First-principles data

According to SevenNet-0 (machine-learned potential), In2SrBaO5 [Cm] has a polycrystalline shear wave velocity of 2.621 km/s and a Debye temperature ΘD from the average sound velocity of 339.8 K.
At the DFT (PBE) level, an Al2CuNi(110) slab [P4/mmm] (6.2 Å thick layer) shows a surface energy γ of 1.28 J m⁻².
At the DFT (LDA) level, HfTe2 [P-3m1] shows an electronic DOS in a window of about ±0.4 eV centered on the Fermi energy of 0.302 states/eV per atom.
According to DFT (PBEsol), AlIn5Sb6 [Pmm2] (remark: doubtful: the k-points may have missed a band edge, or a crossing of bands) has a calculated energy separation between the highest filled and lowest empty states of 0.017 eV.
According to DFT (PBEsol), a Ti3SeS2(010) slab [Cm] (9.8 Å thick layer) has a nearest-neighbor distance averaged over all atoms of 2.424 angstrom, a slab thickness d between the centres of the outermost atoms of 8.945 angstrom and a smallest interatomic separation of 2.341 angstrom.
According to revPBE+D3(BJ), a SnSeS(110) slab [Imma] (10.6 Å thick layer) has an ionisation energy of 5.66 eV.
At the DFT (PBEsol) level, a Sn2Pb3S5(010) slab [C2/m] (8.8 Å thick layer) shows an EA of 3.59 eV.
At the PBE+D3(BJ) level, Sn2Si6C7Ge [P3m1] (remark: doubtful: it includes the strain energy of another functional's geometry) shows a formation energy from the elements of 0.21 eV/atom.